{"formula": "nickel monosilicide", "sg": "Pnma, orthorhombic", "case": "(100) slab, outer planes as cut: Si/Ni/Ni/Si at depths of 0.0/0.9/1.0/1.9 Å, axes: 5.2 × 3.4 × 5.6 Å", "xc": "RPBE//rev-vdW-DF2", "remark": "not checked against measurements", "surface energy per unit area [J/m²]": 1.89}
{"formula": "bare Ru(0001)", "case": "bis(ethylcyclopentadienyl)ruthenium adsorbed on a full inhibitor layer of iodoethane (bound by EtI → C2H4* + I* + ½ H2; 2.5 per nm²), less one molecule per cell,, 1.57 nm² cell, gas at 10 Pa", "xc": "transition-state theory on optB88-vdW//r2SCAN+rVV10", "remark": "not checked against measurements; with estimated vibrations", "log10 of the equilibrium fractional coverage by the intact molecule at 250 °C, ignoring reactions": -1.3}